Simulation summary

compound, symmetry, case, method, remark, result
CaPb₂, "R3̄m, #166", -, DFT-HSE06, -, density of states within about 0.2 eV of the Fermi level 0.159 states/eV per atom; mean Fermi velocity 5.347 10⁵ m/s
Mn₃Co₄Pt₃, "P3m1, #156", -, vdW-DF2, "doubtful: the run may have ended in a false, metastable or unconverged electronic or spin state", density of states within about 0.2 eV of the Fermi level 1.340 states/eV per atom; spin polarisation near the Fermi level -41.91 %; largest spin moment on one atom 2.323 μB
CuGe₄Se₅, "Immm, #71", -, DFT-r2SCAN, -, density of states within about 0.2 eV of the Fermi level 0.340 states/eV per atom
Mn₃In₂Si, "Cmmm, #65", -, DFT-r2SCAN, -, density of states within about 0.2 eV of the Fermi level 0.377 states/eV per atom; spin polarisation near the Fermi level -35.18 %; Poisson's ratio (Hill average) 0.292; longitudinal speed of sound in a polycrystal 4.275 km/s; transverse speed of sound in a polycrystal 2.318 km/s; elastic Debye temperature 305.7 K
HfPd₈, "I4/mmm, #139", uniaxial [001] strain of +3%, DFT-HSE06, -, "density of states within about 0.2 eV of the Fermi level 0.620 states/eV per atom; energy relative to the unstrained cell 2.612 meV/atom; uniaxial stress, positive in tension 2.079 GPa"
Ag₂Al₃, "P3̄m1, #164", -, DFT-r2SCAN, -, density of states within about 0.2 eV of the Fermi level 0.270 states/eV per atom
Co₄Pt₃Mn₂, "C2/m, #12", -3.6% (001) biaxial strain, DFT-r2SCAN, -, density of states within about 0.2 eV of the Fermi level 0.598 states/eV per atom; spin polarisation near the Fermi level -48.31 %; largest spin moment on one atom 3.800 μB
Nb₅Te₄, "I4/m, #87", uniaxial [001] strain of +2%, DFT-PBEsol, -, "density of states within about 0.2 eV of the Fermi level 0.610 states/eV per atom; uniaxial stress, positive in tension 2.074 GPa"